Simulation summary

amorphous In-Ga-Zn oxide (In:Ga:Zn = 1:3:2), Zn atom (bonded to 4 O; 2.57 Å from the defect) at interstitial H (charge -1; as a hydroxyl; nearest metals Ga at 2.3 Å, Zn at 2.6 Å, Ga at 2.7 Å, Zn at 2.9 Å and Zn at 3.3 Å) by r2SCAN meta-GGA (remark: such values missed their lab check; a learned potential made the glass; metals trap two of the electrons, and in HSE06 such forms are almost never as stable as charge +1) => ⁶⁷Zn quadrupolar coupling constant C_Q 13.7 MHz, quadrupolar asymmetry parameter η_Q 0.65
interstitial O2 in a-Ga2O3, site: beside a void, form at q = 0: triplet O2, metal bonds: none on either O, E_C − E_F = 0 eV, reference: O2(g) by DD-PBE0 (remark: a learned potential made the glass; not checked against measurements, and a related check on crystals missed; without dispersion; one site in one model) => formation energy of the defect in the 0 charge state 0.50 eV, formation energy of the defect in the -1 charge state -1.14 eV, formation energy of the defect in the -2 charge state -2.80 eV